PBE0-D3(BJ) on r2SCAN+rVV10 geometries run on hydrogenated amorphous SiCN with 39 atomic percent hydrogen (simulated as Si36N22C28H54), reaction Si-N + H2 → Si-H + H-N of one molecule with one Si-N bond, at one 1.75 Å bond picked for a low transition state, with the attacked Si bonded to 2 N and 2 C, and the leaving N to 1 H and 2 Si at angles of 108° and 115° to the bond (remark: not checked against measurements; the glass is a bond-switching model) finished: energy of the unreacted molecule adjacent to the bond vs. the isolated molecule and guest-free glass = -0.13 eV